Calculated properties

## diaspore (HAlO2) [Pnma], (010) surface, 4.3 Å film
HSE06@PBE results
calculated smallest direct gap: 5.821 eV